| Compound | Case | Functional | Remark | Result |
|---|---|---|---|---|
| protonolysis reaction Rh(CH₂CHCH₂)(CO)₂(g) + HCl(g) → RhCl(CO)₂(g) + CH₃CHCH₂(g) | - | transition-state theory with Eckart tunneling on PBE0-D3(BJ)//ωB97X-D3(BJ) | the same calculation in ωB97M-V missed its lab check on rates; a lower saddle may exist | log10(k∞/cm³ molecule⁻¹ s⁻¹) at 100 °C -21.4; log10(k∞/cm³ molecule⁻¹ s⁻¹) at 200 °C -19.8; log10(k∞/cm³ molecule⁻¹ s⁻¹) at 300 °C -18.6; log10(k∞/cm³ molecule⁻¹ s⁻¹) at 400 °C -17.8 |
| formation of MoO(CH₃O)(OH)Br₂ from MoO₂Br₂ and CH₃OH via gas-phase addition | - | transition-state theory with Eckart tunneling on PW6B95-D3(BJ)//ωB97X-D3(BJ) | not checked against measurements; may be far slower at low pressure | log10(k∞/cm³ molecule⁻¹ s⁻¹) at 100 °C -23.5; log10(k∞/cm³ molecule⁻¹ s⁻¹) at 200 °C -21.8; log10(k∞/cm³ molecule⁻¹ s⁻¹) at 300 °C -20.5; log10(k∞/cm³ molecule⁻¹ s⁻¹) at 400 °C -19.6 |
| gas-phase protolysis MoH2Cp2 + HI → MoH2CpI + CpH | - | transition-state theory with Eckart tunneling on PW6B95-D3(BJ)//ωB97X-D3(BJ) | the same calculation in ωB97M-V missed its lab check on rates | log10(k∞/cm³ molecule⁻¹ s⁻¹) at 100 °C -25.6; log10(k∞/cm³ molecule⁻¹ s⁻¹) at 200 °C -22.8; log10(k∞/cm³ molecule⁻¹ s⁻¹) at 300 °C -21.2; log10(k∞/cm³ molecule⁻¹ s⁻¹) at 400 °C -20.0 |
| gas-phase ligand exchange Ni(CH2CHCH2)Cp + SiH2Cl2 → NiCpCl + SiH2ClCH2CHCH2 | - | transition-state theory with Eckart tunneling on ωB97M-V//ωB97X-D3(BJ) | not checked against measurements; needs a change of spin, so may be far slower | common logarithm of the limiting high-pressure second-order rate constant in cm³/(molecule·s) at 100 °C via the triplet pathway -26.1; common logarithm of the limiting high-pressure second-order rate constant in cm³/(molecule·s) at 200 °C via the triplet pathway -23.6; common logarithm of the limiting high-pressure second-order rate constant in cm³/(molecule·s) at 300 °C via the triplet pathway -22.0; common logarithm of the limiting high-pressure second-order rate constant in cm³/(molecule·s) at 400 °C via the triplet pathway -20.8 |
| gas-phase reaction of MoBr₄ with NH₃ giving the oxidative-addition product MoH(NH₂)Br₄ | - | transition-state theory with Eckart tunneling on ωB97M-V//ωB97X-D3(BJ) | this method missed its lab check on rates; needs a change of spin, so may be far slower; may be far slower at low pressure | log10 of the high-pressure-limit rate constant (cm³ molecule⁻¹ s⁻¹) for the singlet pathway at 100 °C -38.3; log10 of the high-pressure-limit rate constant (cm³ molecule⁻¹ s⁻¹) for the singlet pathway at 200 °C -33.1; log10 of the high-pressure-limit rate constant (cm³ molecule⁻¹ s⁻¹) for the singlet pathway at 300 °C -29.6; log10 of the high-pressure-limit rate constant (cm³ molecule⁻¹ s⁻¹) for the singlet pathway at 400 °C -27.0 |
| protonolysis reaction MoBr₄(g) + HI(g) → MoBr₃I(g) + HBr(g) | - | transition-state theory with Eckart tunneling on ωB97M-V//ωB97X-D3(BJ) | this method missed its lab check on rates | log10(k∞/cm³ molecule⁻¹ s⁻¹) at 100 °C -21.4; log10(k∞/cm³ molecule⁻¹ s⁻¹) at 200 °C -19.6; log10(k∞/cm³ molecule⁻¹ s⁻¹) at 300 °C -18.4; log10(k∞/cm³ molecule⁻¹ s⁻¹) at 400 °C -17.5 |
| the gas-phase reaction WF6 + B(OH)(OSiH3)2 → W(OB(OSiH3)2)F5 + HF | second reactant: a molecular model of boron's hydroxyl; surface modeled: silica | transition-state theory with Eckart tunneling on r2SCAN-D4//ωB97X-D3(BJ) | not checked against measurements | log10(k∞/cm³ molecule⁻¹ s⁻¹) at 100 °C -25.6; log10(k∞/cm³ molecule⁻¹ s⁻¹) at 200 °C -23.4; log10(k∞/cm³ molecule⁻¹ s⁻¹) at 300 °C -21.9; log10(k∞/cm³ molecule⁻¹ s⁻¹) at 400 °C -20.9 |
| bimolecular gas-phase exchange In(CH₃)₃ + SiH₂I₂ → In(CH₃)₂I + SiH₂ICH₃ | - | transition-state theory with Eckart tunneling on CCSD(T)//ωB97X-D3(BJ) | not checked against measurements; its basis overbinds saddles with such heavy atoms, so the barrier is probably too low | log10(k∞/cm³ molecule⁻¹ s⁻¹) at 100 °C -24.6; log10(k∞/cm³ molecule⁻¹ s⁻¹) at 200 °C -22.7; log10(k∞/cm³ molecule⁻¹ s⁻¹) at 300 °C -21.5; log10(k∞/cm³ molecule⁻¹ s⁻¹) at 400 °C -20.6 |
| the gas-phase ligand exchange NiCp2 + AlCl3 → NiCpCl + AlCpCl2 | - | transition-state theory with Eckart tunneling on ωB97M-V//ωB97X-D3(BJ) | not checked against measurements; in ωB97M-V at 300 °C it's limited by the products' separation, so only an upper bound; overstated, as the saddle lies below the reactants | log10(k∞/cm³ molecule⁻¹ s⁻¹) at 100 °C -16.4; log10(k∞/cm³ molecule⁻¹ s⁻¹) at 200 °C -14.6; log10(k∞/cm³ molecule⁻¹ s⁻¹) at 300 °C -13.5; log10(k∞/cm³ molecule⁻¹ s⁻¹) at 400 °C -13.0 |
| bimolecular gas-phase exchange WOCl₄ + Zn(C₂H₅)₂ → WO(C₂H₅)Cl₃ + Zn(C₂H₅)Cl | - | transition-state theory with Eckart tunneling on PBE0-D3(BJ)//ωB97X-D3(BJ) (ωB97X-V for some structures) | not checked against measurements; overstated, as the saddle lies below the reactants; another path may be far faster | log10(k∞/cm³ molecule⁻¹ s⁻¹) at 100 °C -13.0; log10(k∞/cm³ molecule⁻¹ s⁻¹) at 200 °C -13.6; log10(k∞/cm³ molecule⁻¹ s⁻¹) at 300 °C -13.9; log10(k∞/cm³ molecule⁻¹ s⁻¹) at 400 °C -14.1 |
| gas-phase reaction of Ir(CH₂CHCH₂)(CO)₃ with HCl giving the oxidative-addition product IrH(CH₂CHCH₂)Cl(CO)₃ | - | transition-state theory with Eckart tunneling on ωB97M-V//ωB97X-D3(BJ) | this method missed its lab check on rates; may be far slower at low pressure | log10(k∞/cm³ molecule⁻¹ s⁻¹) at 100 °C -26.9; log10(k∞/cm³ molecule⁻¹ s⁻¹) at 200 °C -23.9; log10(k∞/cm³ molecule⁻¹ s⁻¹) at 300 °C -21.9; log10(k∞/cm³ molecule⁻¹ s⁻¹) at 400 °C -20.5 |
| gas-phase protolysis Ni(tmeda)Cl2 + HI → Ni(tmeda)ClI + HCl | tmeda: tetramethylethylenediamine | transition-state theory with Eckart tunneling on PBE0-D3(BJ)//ωB97X-D3(BJ) | the same calculation in ωB97M-V missed its lab check on rates | log10(k∞/cm³ molecule⁻¹ s⁻¹) at 100 °C -11.9; log10(k∞/cm³ molecule⁻¹ s⁻¹) at 200 °C -12.4; log10(k∞/cm³ molecule⁻¹ s⁻¹) at 300 °C -12.6; log10(k∞/cm³ molecule⁻¹ s⁻¹) at 400 °C -12.8 |
| gas-phase reaction RuCp2 + Si(OH)3(Si(OH)3) → Ru(Si(OH)3)Cp + Si(OH)3(cyclo[CHCHCHCHCH]) | second reactant: a molecular model of an oxygen vacancy, which is an Si-Si bond; surface modeled: silica | transition-state theory with Eckart tunneling on ωB97M-V//ωB97X-D3(BJ) | not checked against measurements; in ωB97M-V at 300 °C it's limited by the products' separation, so only an upper bound; the new group bends back onto the metal, which a surface may not allow | log10(k∞/cm³ molecule⁻¹ s⁻¹) at 100 °C -45.9; log10(k∞/cm³ molecule⁻¹ s⁻¹) at 200 °C -37.7; log10(k∞/cm³ molecule⁻¹ s⁻¹) at 300 °C -32.4; log10(k∞/cm³ molecule⁻¹ s⁻¹) at 400 °C -28.9 |
| vapor-phase SiCl₂ insertion into a bond of WF₆ producing W(SiCl₂F)F₅ | - | transition-state theory with Eckart tunneling on r2SCAN-D4//ωB97X-D3(BJ) | the same calculation in ωB97M-V missed its lab check on rates; may be far slower at low pressure | log10(k∞/cm³ molecule⁻¹ s⁻¹) at 100 °C -19.3; log10(k∞/cm³ molecule⁻¹ s⁻¹) at 200 °C -18.3; log10(k∞/cm³ molecule⁻¹ s⁻¹) at 300 °C -17.5; log10(k∞/cm³ molecule⁻¹ s⁻¹) at 400 °C -17.0 |
| protonolysis reaction IrF₆(g) + HCl(g) → IrClF₅(g) + HF(g) | - | transition-state theory with Eckart tunneling on ωB97M-V//ωB97X-D3(BJ) | this method missed its lab check on rates; one step's saddle wasn't found in DFT; strong spin-orbit coupling is left out | log10(k∞/cm³ molecule⁻¹ s⁻¹) at 100 °C -25.3; log10(k∞/cm³ molecule⁻¹ s⁻¹) at 200 °C -22.2; log10(k∞/cm³ molecule⁻¹ s⁻¹) at 300 °C -20.3; log10(k∞/cm³ molecule⁻¹ s⁻¹) at 400 °C -18.9 |
| gas-phase reaction Si(CH3)3(OCH3) + Si(NH2)4 → Si(CH3)3(NHSi(NH2)3) + CH3OH | second reactant: a molecular model of an amino group; surface modeled: silicon nitride | transition-state theory with Eckart tunneling on r2SCAN-D4//ωB97X-D3(BJ) | not checked against measurements | log10(k∞/cm³ molecule⁻¹ s⁻¹) at 100 °C -33.9; log10(k∞/cm³ molecule⁻¹ s⁻¹) at 200 °C -30.1; log10(k∞/cm³ molecule⁻¹ s⁻¹) at 300 °C -27.5; log10(k∞/cm³ molecule⁻¹ s⁻¹) at 400 °C -25.8 |
| gas-phase reaction RuO4 + Si(OH)(CH3)(OSiH3)2 → RuO3(OSi(CH3)(OSiH3)2)(OH) | second reactant: a molecular model of a silanol beside a methyl; surface modeled: a low-k organosilicate | transition-state theory with Eckart tunneling on PBE0-D3(BJ)//ωB97X-D3(BJ) | not checked against measurements | log10(k∞/cm³ molecule⁻¹ s⁻¹) at 100 °C -30.5; log10(k∞/cm³ molecule⁻¹ s⁻¹) at 200 °C -27.3; log10(k∞/cm³ molecule⁻¹ s⁻¹) at 300 °C -25.2; log10(k∞/cm³ molecule⁻¹ s⁻¹) at 400 °C -23.7 |
| protonolysis reaction Ir(CH₂CHCH₂)(CO)₃(g) + HCOOH(g) → Ir(HCOO)(CO)₃(g) + CH₃CHCH₂(g) | - | transition-state theory with Eckart tunneling on PBE0-D3(BJ)//ωB97X-D3(BJ) | the same calculation in ωB97M-V missed its lab check on rates | log10(k∞/cm³ molecule⁻¹ s⁻¹) at 100 °C -27.4; log10(k∞/cm³ molecule⁻¹ s⁻¹) at 200 °C -24.7; log10(k∞/cm³ molecule⁻¹ s⁻¹) at 300 °C -22.9; log10(k∞/cm³ molecule⁻¹ s⁻¹) at 400 °C -21.6 |
| bimolecular gas-phase exchange Si(CH₃)₄ + Si₂H₆ → SiH(CH₃)₃ + CH₃SiH₂SiH₃ | - | transition-state theory with Eckart tunneling on r2SCAN-D4//ωB97X-D3(BJ) | not checked against measurements | log10(k∞/cm³ molecule⁻¹ s⁻¹) at 100 °C -54.2; log10(k∞/cm³ molecule⁻¹ s⁻¹) at 200 °C -45.8; log10(k∞/cm³ molecule⁻¹ s⁻¹) at 300 °C -40.3; log10(k∞/cm³ molecule⁻¹ s⁻¹) at 400 °C -36.4 |
| gas-phase silylation reaction AlH(CH₃)₂ + SiH₂Cl₂ → AlH(SiHCl₂)(CH₃) + CH₄ | - | transition-state theory with Eckart tunneling on PBE0-D3(BJ)//ωB97X-D3(BJ) | not checked against measurements | log10(k∞/cm³ molecule⁻¹ s⁻¹) at 100 °C -28.1; log10(k∞/cm³ molecule⁻¹ s⁻¹) at 200 °C -25.3; log10(k∞/cm³ molecule⁻¹ s⁻¹) at 300 °C -23.4; log10(k∞/cm³ molecule⁻¹ s⁻¹) at 400 °C -22.0 |
| H + RuCl₄ → HCl + RuCl₃ (abstraction, gas phase) | - | transition-state theory with Eckart tunneling on PW6B95-D3(BJ)//ωB97X-D3(BJ) | not checked against measurements; in ωB97M-V at 300 °C it's limited by collisions, so only an upper bound; a ground state's spin is unsure; needs a change of spin, so may be far slower; a far lower saddle may exist; overstated, as the saddle lies below the reactants | log10 of the second-order rate constant (cm^3 molecule^-1 s^-1) for the S = 3/2 pathway at 100 °C in the infinite-pressure limit -8.7; log10 of the second-order rate constant (cm^3 molecule^-1 s^-1) for the S = 3/2 pathway at 200 °C in the infinite-pressure limit -8.6; log10 of the second-order rate constant (cm^3 molecule^-1 s^-1) for the S = 3/2 pathway at 300 °C in the infinite-pressure limit -8.6; log10 of the second-order rate constant (cm^3 molecule^-1 s^-1) for the S = 3/2 pathway at 400 °C in the infinite-pressure limit -8.5 |
| gas-phase reaction of Ru(CH₂CHCHCH₂)(CO)₂ with SiH₂Cl₂ giving the oxidative-addition product RuH(CH₂CHCHCH₂)(SiHCl₂)(CO)₂ | - | transition-state theory with Eckart tunneling on PW6B95-D3(BJ)//ωB97X-D3(BJ) | the same calculation in ωB97M-V missed its lab check on rates; a far lower saddle may exist; may be far slower at low pressure | log10(k∞/cm³ molecule⁻¹ s⁻¹) at 100 °C -19.0; log10(k∞/cm³ molecule⁻¹ s⁻¹) at 200 °C -18.2; log10(k∞/cm³ molecule⁻¹ s⁻¹) at 300 °C -17.6; log10(k∞/cm³ molecule⁻¹ s⁻¹) at 400 °C -17.2 |
| the gas-phase abstraction SiH2Cl2 + H → SiHCl2 + H2 | - | transition-state theory with Eckart tunneling on CCSD(T)//ωB97X-D3(BJ) | this method's rates of abstraction were about tenfold off measurements | log10(k∞/cm³ molecule⁻¹ s⁻¹) at 100 °C -12.6; log10(k∞/cm³ molecule⁻¹ s⁻¹) at 200 °C -12.1; log10(k∞/cm³ molecule⁻¹ s⁻¹) at 300 °C -11.7; log10(k∞/cm³ molecule⁻¹ s⁻¹) at 400 °C -11.4 |
| gas-phase abstraction Rh(C2H4)2(acac) + H → Rh(CH3C(O)CHC(CH2)O)(C2H4)2 + H2 | acac: acetylacetonate | transition-state theory with Eckart tunneling on PBE0-D3(BJ)//ωB97X-D3(BJ) | not checked against measurements | log10(k∞/cm³ molecule⁻¹ s⁻¹) at 100 °C -12.5; log10(k∞/cm³ molecule⁻¹ s⁻¹) at 200 °C -12.1; log10(k∞/cm³ molecule⁻¹ s⁻¹) at 300 °C -11.8; log10(k∞/cm³ molecule⁻¹ s⁻¹) at 400 °C -11.5 |